First-principles data

1. cadmium chloride (space group R-3m), two-dimensional structure, 3 layers: HSE06@PBE ionization potential 8.94 eV
2. In8Te4Se3S, sheet: PBE+D3(BJ) (remark: doubtful) ionization potential 5.03 eV
3. tetragonal barium tetrafluorostannate, two-dimensional structure, 2 layers: optB86b-vdW ionization potential 5.74 eV
4. Ga2AlSbAs2 (space group Imm2), (100) facet, 8.3 Å film: PBE+rVV10L ionization potential 4.77 eV
5. Mg5ZnO6 (space group C2/m), (100) facet, 6.3 Å film: RPBE ionization potential 4.72 eV
6. Sn3CGe2 (space group P3m1), (11-20) facet, 8.3 Å film: PBE+rVV10L ionization potential 4.33 eV
7. TiSiC2 (space group P6_3mc), (10-10) facet, 5.5 Å film: GGA-PBE ionization potential 3.34 eV
8. HfSnO4 (space group P21/c), (001) surface, 10.7 Å film: GGA-PBEsol ionization potential 6.73 eV
9. Sn2SSe3 (space group Cm), two-dimensional structure, 2 layers: PBEsol+D3 (remark: doubtful) ionization potential 6.09 eV
10. MgHg4S5 (space group R3m), (11-20) facet, 6.3 Å film: GGA-PBE ionization potential 5.70 eV
11. K4NaCl5 (space group Immm), (010) surface, 6.2 Å film: HSE06@PBE ionization potential 7.23 eV
12. cubic aluminum arsenide, (110) facet, 10.1 Å film: HSE06@PBE ionization potential 5.73 eV [experiment: AlAs (F-43m): ionisation energy = 6 eV]
13. Ge2Si3 (space group C2/m), (110) facet, 7.7 Å film, hydrogen-capped: GGA-PBE ionization potential 4.82 eV
14. germania, (001)-cut slab, about 7 Å thick: GGA-PBEsol ionization potential 7.10 eV
15. lautite (CuAsS) (space group Pnma), (010) facet, 3.8 Å film: GGA-PBEsol ionization potential 5.05 eV
16. CdZn4S5 (space group R3m), (11-20) facet, 5.8 Å film: GGA-PBEsol ionization potential 5.98 eV
17. Bi2Te2Se (space group R3m), sheet, 2 layers: HSE06@PBE (remark: doubtful) ionization potential 5.77 eV
18. orthorhombic indium monosulfide (space group Pnnm), (001) facet, 7.9 Å film: HSE06@PBE ionization potential 5.92 eV
19. Tl3Br2I (space group P-6m2), (11-20) surface, 6.8 Å film: r²SCAN ionization potential 5.42 eV
20. In3PAsSb (space group Imm2), (010) facet, 4.4 Å film: GGA-PBEsol ionization potential 4.81 eV
21. Mg2ZnSi3N6 (space group Cm), (010) facet, 9.2 Å film: r²SCAN ionization potential 4.86 eV
22. LuYO3 (space group P3m1), (11-20) facet, 3.6 Å film: GGA-PBEsol ionization potential 4.71 eV
23. ScInN2, (010)-cut slab, about 9 Å thick, with Y for the outermost Sc: LAK ionization potential 3.59 eV
24. Mg4SiGe (space group R-3m), (11-20) surface, 11.2 Å film: r2SCAN+D3(BJ) ionization potential 4.06 eV